Calculated properties

ScTiB4 (space group P6/mmm, #191) (1 + 1 superlattice) was studied in PBEsol (remark: doubtful: two programs disagree under PBEsol), where its phonon-limited resistivity along the c axis at room temperature equals 7.420 μΩ-cm.
LaCu2P2 (space group P-3m1, #164) was studied in PBEsol, where its electron-phonon resistivity at 300 K equals 21.4 μΩ-cm.